Calculated properties

We ran r2SCAN meta-GGA on InAlPAs (11-20) (R3m) (8.2 Å thin film) and found that its VBM depth below vacuum is 5.56 eV.

When PbHCl (11-20) (P63/mmc) (3.9 Å thin film) is calculated with r2SCAN meta-GGA, the VBM depth below vacuum is 5.10 eV.

When RbTlO (100) (P4/nmm) (12.7 Å thin film) is calculated with DFT (PBEsol), the VBM depth below vacuum is 3.50 eV.

When a two-dimensional crystal of Ga6TeSe5 (Cm) (1L nanosheet) is calculated with HSE06@PBE (remark: doubtful), the VBM depth below vacuum is 5.97 eV.

We ran HSE06 hybrid DFT on a two-dimensional crystal of PbSnS2 (P21/m) (1L nanosheet) (remark: doubtful) and found that its VBM depth below vacuum is 5.08 eV.

We ran DFT-LDA on K2PtH4 (100) (I4/mmm) (8.5 Å thin film) and found that its VBM depth below vacuum is 4.98 eV.

When SnGe2Se3 (010) (Cm) (6.0 Å thin film) is calculated with DFT-LDA, the VBM depth below vacuum is 4.87 eV.

When a sheet of WSTe is calculated with HSE06@PBE (remark: doubtful), the VBM depth below vacuum is 4.59 eV.

When ScInN2 (10-10) (R-3m) (3.8 Å thin film) is calculated with vdW-DF-C09, the VBM depth below vacuum is 4.48 eV.

We ran HSE06@PBE on cotunnite-type CaF2 (010) (7.3 Å thin film) and found that its VBM depth below vacuum is 9.78 eV. Experimentally, CaF2 (Fm-3m) has an ionisation energy of 11.96 eV (printed as work function, Fermi energy plus half the gap).

When wurtzite SiGe (11-20) (H-terminated 7.9 Å slab) is calculated with DFT (PBEsol), the VBM depth below vacuum is 4.77 eV.

We ran DFT (PBE) on Cs2PdC2 (11-20) (P-3m1) (5.7 Å thin film) and found that its VBM depth below vacuum is 1.55 eV.

We ran LAK on a two-dimensional crystal of Ge2CO2 (I-4m2) (2-layer) and found that its VBM depth below vacuum is 8.00 eV.

When the (110) surface of rock-salt BaS (Fm-3m) (17.8 Å film) is calculated with PBE0@PBE, the VBM depth below vacuum is 4.87 eV. Measurements on BaS (cubic, Fm-3m) find an ionisation energy of 4.9 eV (298 K, photoelectric threshold).

When a sheet of SnGe3S4 is calculated with revPBE (remark: doubtful), the VBM depth below vacuum is 5.15 eV.

When a two-dimensional crystal of SnBiSbTe4 (P21/m) (1L nanosheet) is calculated with DFT-LDA, the VBM depth below vacuum is 5.12 eV.

When ZrO2 (100) (C2/m) (19.0 Å thin film) is calculated with DFT-LDA, the VBM depth below vacuum is 7.19 eV.

When the (001) surface of YSc4N5 (I4/m) (9.2 Å film) is calculated with DFT (PBE), the VBM depth below vacuum is 3.38 eV.

We ran PBE+D3(BJ) on a (10-10) film of AlAs (about 14 Å thick, with N for the outermost As) and found that its VBM depth below vacuum is 4.71 eV.

When a sheet of BiSbSe2Te (R3m) (1 layer) is calculated with r2SCAN+D3(BJ), the VBM depth below vacuum is 5.79 eV.

We ran r2SCAN+D3(BJ) on a two-dimensional crystal of Ga2SeS (P-3m1) (1L nanosheet) (remark: doubtful) and found that its VBM depth below vacuum is 6.48 eV.

When Al3InAsSb3 (11-20) (R3m) (17.3 Å thin film) is calculated with PBEsol+D3(BJ), the VBM depth below vacuum is 4.71 eV.

When a sheet of BiSbI6 (R3) (1 layer) is calculated with PBE+D3, the VBM depth below vacuum is 6.20 eV.

We ran DFT (PBEsol) on the (11-20) surface of ZnSiN2 (R3m) (4.6 Å film) and found that its VBM depth below vacuum is 5.61 eV.

When the (11-20) surface of SnSiGe2 (R3m) (8.2 Å film, hydrogen-capped) is calculated with optB88-vdW, the VBM depth below vacuum is 4.43 eV.

We ran DFT (PBE) on NaYS2 (11-20) (R-3m) (8.0 Å thin film) and found that its VBM depth below vacuum is 5.05 eV.

When the (100) surface of CaCdF4 (Pmmn) (3.9 Å film) is calculated with PBE0@PBE, the VBM depth below vacuum is 9.58 eV.

When AlN (110) (Fm-3m) (5.7 Å thin film) is calculated with DFT (PBEsol), the VBM depth below vacuum is 4.66 eV. When AlN (P63mc) is measured, the ionisation energy is 9.5 eV (air-exposed epitaxial film, unchanged after sputter and anneal, synchrotron ARUPS).

We ran HSE06@PBE on a sheet of In4Se3S (Pm) (2 layers) (remark: doubtful) and found that its VBM depth below vacuum is 6.07 eV.

We ran DFT (PBEsol) on a (110) thin film of InSb (around 9 angstroms thick, outermost antimony swapped out for bismuth) and found that its VBM depth below vacuum is 4.25 eV.

When the (010) surface of MgCd3O4 (Amm2) (8.7 Å film) is calculated with DFT (PBEsol) (remark: doubtful: the cells may differ in a second way, such as a distortion that only some of them made, so their differences needn't come from the stated change), the VBM depth below vacuum is 5.41 eV.

When Cd2Hg3Se2Te3 (010) (Cm) (9.2 Å thin film) is calculated with PBE+D4, the VBM depth below vacuum is 5.17 eV.